DFT results

scalar-relativistic PBE0 predicts that an isolated N⁰–Se⁰ atom pair (lowest state found, E(AB) − E(A) − E(B)) (remark: not checked against measurements) has an interaction energy (0.4 Å apart) of 954.6 eV, an interaction energy (0.45 Å apart) of 682.9 eV, an interaction energy (0.5 Å apart) of 500.6 eV, an interaction energy (0.6 Å apart) of 286.6 eV, an interaction energy (0.7 Å apart) of 173.9 eV and an interaction energy (0.8 Å apart) of 106.3 eV.
scalar-relativistic MP2 gives an isolated Pd⁰–Tl⁰ atom pair (lowest state found, E(AB) − E(A) − E(B)) (remark: not checked against measurements; lacks spin-orbit coupling, which matters here) an interaction energy (1.1 Å apart) of 200.4 eV, an interaction energy (1.2 Å apart) of 130.7 eV, an interaction energy (1.3 Å apart) of 85.73 eV, an interaction energy (1.4 Å apart) of 55.34 eV, an interaction energy (1.5 Å apart) of 34.82 eV and an interaction energy (1.6 Å apart) of 21.36 eV.
scalar-relativistic Hartree-Fock gives an isolated O⁰–Pt⁰ atom pair (lowest state found, E(AB) − E(A) − E(B)) (remark: not checked against measurements) an interaction energy (0.5 Å apart) of 939.0 eV, an interaction energy (0.6 Å apart) of 508.8 eV and an interaction energy (0.7 Å apart) of 281.5 eV.
scalar-relativistic LDA predicts that an isolated O⁰–Zn⁰ atom pair (lowest state found, E(AB) − E(A) − E(B)) (remark: not checked against measurements) has an interaction energy (0.9 Å apart) of 48.19 eV, an interaction energy (1 Å apart) of 26.97 eV, an interaction energy (1.1 Å apart) of 13.89 eV, an interaction energy (1.2 Å apart) of 6.015 eV, an interaction energy (1.3 Å apart) of 1.444 eV and an interaction energy (1.4 Å apart) of -1.060 eV.